First-principles data

- monoclinic Cd6S4TeSe (space group Cm): optB88-vdW (remark: doubtful: the cell and its end members may not have kept one structure) formation energy referenced to the C2/m phases of Cd3S2Te and Cd3S2Se 4.644 meV atom⁻¹